First-principles data

We ran DFT-PBE on the Mn₃Ir (0001) surface (space group P6₃/mmc, hexagonal) (6.0 Å slab) (remark: doubtful: it includes the strain energy of another functional's geometry) and found that its γ_surf is 2.78 J/m2.
We ran DFT-PBEsol on the (11-20) surface of MgCdS2 (space group P3m1) (8.1 Å film) (remark: doubtful: it includes the strain energy of another functional's geometry) and found that its γ_surf is 0.49 J/m2.
We ran PET-MAD-S 1.6 (machine-learned potential) on the W₃GeSi₅ (010) surface (space group Cm, monoclinic) (4.6 Å slab) and found that its γ_surf is 2.14 J/m2.
When the chromium arsenide (100) surface (space group Pnma, orthorhombic) (8.4 Å slab) is calculated with CHGNet 0.3.0 (machine-learned potential) (remark: doubtful: the cells may differ in a second way, such as a distortion that only some of them made, so their differences needn't come from the stated change), the γ_surf is 0.96 J/m2.
When the zinc-blende indium phosphide (110) surface (8.4 Å slab) is calculated with MACE-MPA-0+D3(BJ) (machine-learned potential), the γ_surf is 0.76 J/m2. In the lab, it shows a surface energy of 0.86 J/m² (single crystal, (110) face, indentation bend fracture).
We ran DFT (LDA) on the InBP₂ (112̄0) surface (space group R3m, rhombohedral) (5.4 Å slab) (remark: doubtful: it includes the strain energy of another functional's geometry) and found that its γ_surf is 0.31 J/m2.
We ran DFT-PBE on the L12 AuCu₃ (111) surface (space group Pm3̄m, cubic) (6.5 Å slab) (remark: doubtful: it includes the strain energy of another functional's geometry) and found that its γ_surf is 1.07 J/m2.
We ran revPBE+D3(BJ) on the gold (111) surface (space group Fm3̄m, cubic) (7.1 Å slab) (remark: doubtful: it includes the strain energy of another functional's geometry) and found that its γ_surf is 1.80 J/m2. Measurements on Au (Fm-3m) find a mean surface energy of 1.4 J/m² (solid-vapor).
When the rutile-type vanadium(II) fluoride (001) surface (8.2 Å slab) is calculated with CHGNet 0.3.0 (machine-learned potential), the γ_surf is 0.79 J/m2.
We ran r2SCAN+SOC on the thorium silicate (110) surface (space group I4₁/amd, tetragonal) (7.6 Å slab) (remark: doubtful: it includes the strain energy of another functional's geometry) and found that its γ_surf is 1.26 J/m2.
When the (11-20) surface of CdZnSeTe (space group R3m) (6.6 Å film) is calculated with revPBE+D3 (remark: doubtful: it includes the strain energy of another functional's geometry), the γ_surf is 0.51 J/m2.
We ran MACE-MPA-0 (machine-learned potential) on the orthorhombic zinc germanium nitride (100) surface (space group Pna2₁, orthorhombic) (13.8 Å slab) and found that its γ_surf is 1.51 J/m2.
We ran PET-OMAD-S (machine-learned potential) on the CuPt-ordered GaAs₀.₅Sb₀.₅ (112̄0) surface (4.2 Å slab) and found that its γ_surf is 0.47 J/m2.
We ran DFT-PBE on the CoCu₃ (110) surface (space group Fm3̄m, cubic) (4.1 Å slab) and found that its γ_surf is 1.46 J/m2.
We ran PET-OMAD-S (machine-learned potential) on the wurtzite magnesium telluride (101̄0) surface (space group P6₃mc, hexagonal) (12.0 Å slab) and found that its γ_surf is 0.31 J/m2.
When the In₂GaAl₃P₃As₃ (010) surface (space group Cm, monoclinic) (12.1 Å slab) is calculated with PET-OMAD-S (machine-learned potential), the γ_surf is 0.76 J/m2.